Computed values

Task: estimate the vdW-DF2 result for the (110) surface of Pt3Cu [P4/mmm] (9.7 Å film).
Answer: density of states within about 0.2 eV of the Fermi level 1.353 states/eV per atom

Q: What does DFT (r2SCAN) give for an Y3RhPd2InSn2(010) slab [Amm2] (13.3-Å-thick slab) (remark: doubtful)?
A: The density of states within about 0.2 eV of the Fermi level is 0.380 states/eV per atom.

Task: estimate the DFT (LDA) result for CrTaC2 [P4/mmm].
Answer: density of states within about 0.2 eV of the Fermi level 0.796 states/eV per atom, mean Fermi velocity 2.769 10⁵ m/s, spin polarisation near the Fermi level 44.21 % and largest spin moment on one atom 1.470 μB

Q: What does hybrid DFT (HSE06) give for a Cu3Si(0001) slab [P6_3/mmc] (10.2-Å-thick slab)?
A: The density of states within about 0.2 eV of the Fermi level is 0.302 states/eV per atom.

Task: estimate the DFT (r2SCAN) result for an YbPdBi(110) slab [F-43m] (4.7-Å-thick slab) (remark: doubtful).
Answer: density of states within about 0.2 eV of the Fermi level 4.791 states/eV per atom

Q: What does DFT-PBEsol give for a Zr2TaGe6(001) slab [C222] (6.9-Å-thick slab)?
A: The density of states within about 0.2 eV of the Fermi level is 0.747 states/eV per atom.

Q: What does DFT (LDA) give for a MoRh2Zn(110) slab [P4/mmm] (7.9-Å-thick slab)?
A: The density of states within about 0.2 eV of the Fermi level is 0.779 states/eV per atom.

Q: What does DFT (LDA) give for the (100) surface of YTaGe [P4/nmm] (4.0 Å film)?
A: The density of states within about 0.2 eV of the Fermi level is 1.211 states/eV per atom.

Q: What does SOGGA give for the (001) surface of ScPdGa [Pnma] (15.0 Å film)?
A: The density of states within about 0.2 eV of the Fermi level is 0.746 states/eV per atom.

Q: What does hybrid DFT (HSE06) give for the (101) surface of MnCo5 [P4/mmm] (11.9 Å film)?
A: The density of states within about 0.2 eV of the Fermi level is 0.237 states/eV per atom, the spin polarisation near the Fermi level is -1.15 % and the largest spin moment on one atom is 3.883 μB.

Q: What does HSE12s give for a Zr3W3N4(100) slab [C2] (15.7-Å-thick slab)?
A: The density of states within about 0.2 eV of the Fermi level is 0.372 states/eV per atom.

Q: What does DFT (r2SCAN) give for the (311) surface of CrRh3 [Pm-3m] (5.6 Å film) (remark: doubtful)?
A: The density of states within about 0.2 eV of the Fermi level is 1.195 states/eV per atom, the spin polarisation near the Fermi level is 31.66 % and the largest spin moment on one atom is 3.413 μB.

Q: What does hybrid DFT (HSE06) give for CaPt2GeSi [P4/nmm]?
A: The density of states within about 0.2 eV of the Fermi level is 0.350 states/eV per atom.

Task: estimate the HSE12s result for a Mg3PtAu2(110) slab [P4/mmm] (9.0-Å-thick slab) (remark: doubtful).
Answer: density of states within about 0.2 eV of the Fermi level 0.361 states/eV per atom

Task: estimate the BLYP result for a (101)-oriented slab of BaRu2As2 (approximately 8 Å thick, indexed in the unit cell of the ordered structure).
Answer: density of states within about 0.2 eV of the Fermi level 0.965 states/eV per atom

Task: estimate the DFT (r2SCAN) result for a Hf2RuAu6(100) slab [C2/m] (12.0-Å-thick slab).
Answer: density of states within about 0.2 eV of the Fermi level 0.439 states/eV per atom